Calculated properties

| formula | space group | case | method | remark | result |
|---|---|---|---|---|---|
| calcium tin lead oxide (Ca8SnPbO10) | P4, #75 | - | SevenNet-0 (machine-learned potential) | - | formation energy -2.55 eV per atom |
| Ti2V2AlN3 | P63/mmc | - | r2SCAN | - | formation energy -1.41 eV per atom |
| AuGaSe2 | Pna21 | (100) surface, 10.1 Å film | r2SCAN | doubtful: this method may have relaxed the cell to another structure than the given one | γ_surf 0.29 J m⁻² |
| niobium telluride (NbTe5) | Cmcm, #63 | Hf at the Nb position (HfNb), 1 in 6 | rVV10 | - | electronic DOS in a window of about ±0.4 eV centered on the Fermi energy 0.474 states/eV per atom |